Crystal; Case; Functional; Remark; Result
C-doped InAlP2 (P-4m2, 1.4×10²¹ cm⁻³, 12.5% of In sites substituted); ordered alloy, periodic array of neutral dopants, at the undoped r2SCAN lattice, site symmetry m, no spin-orbit coupling; TASK on r²SCAN geometries; "not checked against measurements; another form is close in energy, and other methods may prefer it; the valence band edge is ill-defined"; "shift on doping of the fourth-lowest level into which the valence band edge splits (majority spin) 0.521 eV; spectral weight of the fourth-lowest level into which the valence band edge splits (majority spin) 22 %"
Si3Ge (space group P-4m2) in which Tl replaces 1.04% of the Si atoms (3.8×10²⁰ cm⁻³); ordered alloy, periodic array of neutral dopants, site beside 2 Si and 2 Ge, at the undoped r2SCAN lattice, site symmetry mm2, no spin-orbit coupling; TASK on r²SCAN geometries; "not checked against measurements; another form is close in energy, and other methods may prefer it"; "shift on doping of the fourth-lowest level into which the valence band edge splits 0.215 eV; spectral weight of the fourth-lowest level into which the valence band edge splits 36 %"